clean MgO(100), Sn atom (bonded to 4 N, and to O of the surface) of intact adsorbed Sn(NMe2)4, surface concentration Γ = 0.71 nm⁻²
functional: r2SCAN ΔSCF on r2SCAN+rVV10 geometries
remark: its lab check passed, but had no case like this; its calibration, in a metal, may not carry over
core-level Sn 3d5/2 binding energy (from the vacuum level of the adsorbate-free surface, calibrated to one measured line): 490.97 eV

non-crystalline SiO₂ carrying 4.1 OH per nm² of surface, Sn atom (in Br2Sn; bonded to 2 Br, and to 2 O of the surface) of the adsorbed product of the step O-H* + O-SnBr3* → (O)2SnBr2* + HBr (earlier: SnBr4 binds at O-H and loses Br as HBr), surface concentration Γ = 0.69 nm⁻²
functional: PBEsol ΔSCF on r2SCAN+rVV10 geometries
remark: its lab check passed, but had no case like this; one small patch, and a learned potential made the glass; the surface is metastable, as it has a lower form; its calibration, in a metal, may not carry over; the product may have lower forms
core-level Sn 3d5/2 binding energy (from the vacuum level of the adsorbate-free surface, calibrated to one measured line): 494.03 eV